Computed values

hexagonal sodium antimonide [P6<sub>3</sub>/mmc, no. 194] by r2SCAN+rVV10, harmonic -> lowest optical phonon at Γ (negative if imaginary) by r2SCAN 47 cm⁻¹, highest phonon at Γ without the LO shift by r2SCAN 206 cm⁻¹, lowest phonon among the waves that double the cell (negative if imaginary) by r2SCAN 31 cm⁻¹, most imaginary phonon (negative, or 0 if there is none) by r2SCAN -17 cm⁻¹, top of the phonon spectrum by r2SCAN 220 cm⁻¹